Calculations on AuAlSnS$_{4}$ (I-4) with r²SCAN (remark: doubtful) yield a directional harmonic mean hole mass ⟨1/m$_{h}$*⟩⁻¹ of 1.897 m₀. With TASK, we obtain for ordered Cd$_{0.2}$Hg$_{0.4}$Zn$_{0.4}$Se (I-4m2) a directional harmonic mean hole mass ⟨1/m$_{h}$*⟩⁻¹ of 0.236 m₀. With r²SCAN, we obtain for ordered Sc$_{0.25}$Ga$_{0.25}$Al$_{0.5}$N (Cm) a directional harmonic mean hole mass ⟨1/m$_{h}$*⟩⁻¹ of 2.181 m₀. With rev-vdW-DF2, we obtain for Al$_{3}$As$_{3}$Si$_{3}$Se$_{2}$S (P31m) a directional harmonic mean hole mass ⟨1/m$_{h}$*⟩⁻¹ of 0.333 m₀, a Voigt–Reuss–Hill shear modulus of 21.12 GPa, an E$_{VRH}$ of 52.39 GPa, a maximum zone-centre vibrational frequency of the computational cell of 493.0 cm-1, a mixing enthalpy with respect to P3m1 AlAsSiS and P3m1 AlAsSiSe of -1.774 meV atom⁻¹ and a Poisson's ratio (Hill) of 0.241. Calculations on Sc2Se3 (P-3m1) with r2SCAN+D3(BJ) yield a directional harmonic mean hole mass ⟨1/m$_{h}$*⟩⁻¹ of 0.689 m₀. With LDA, we obtain for YGaAl2N4 (P-42m) a directional harmonic mean hole mass ⟨1/m$_{h}$*⟩⁻¹ of 1.644 m₀. With r²SCAN, we obtain for ScSeH (P-6m2) a directional harmonic mean hole mass ⟨1/m$_{h}$*⟩⁻¹ of 0.144 m₀. With SCAN+rVV10, we obtain for MgSiAsP (I212121) a directional harmonic mean hole mass ⟨1/m$_{h}$*⟩⁻¹ of 0.317 m₀. Calculations on TlHIBr (Ima2) with r²SCAN yield a directional harmonic mean hole mass ⟨1/m$_{h}$*⟩⁻¹ of 0.513 m₀, a maximum zone-centre vibrational frequency of the computational cell of 1203 cm-1 and a mixing enthalpy with respect to I4/mcm TlHBr$_{2}$ and I4/mcm TlHI$_{2}$ of -0.072 meV atom⁻¹. Calculations on La$_{2}$SeO$_{5}$ (Aem2) with r2SCAN+D3(BJ) (remark: doubtful) yield a directional harmonic mean hole mass ⟨1/m$_{h}$*⟩⁻¹ of 5.641 m₀. With AM05, we obtain for Cd3HgZn2Te6 (P3m1) (remark: doubtful: the gap is so narrow that the bands may be inverted) a directional harmonic mean hole mass ⟨1/m$_{h}$*⟩⁻¹ of 0.083 m₀. Calculations on KLi2Sb (Fm-3m) with AM05 yield a directional harmonic mean hole mass ⟨1/m$_{h}$*⟩⁻¹ of 0.229 m₀, a Voigt–Reuss–Hill shear modulus of 15.17 GPa, an E$_{VRH}$ of 37.87 GPa, a stiffness matrix element C11 of 56.27 GPa and a stiffness matrix element C12 of 9.47 GPa.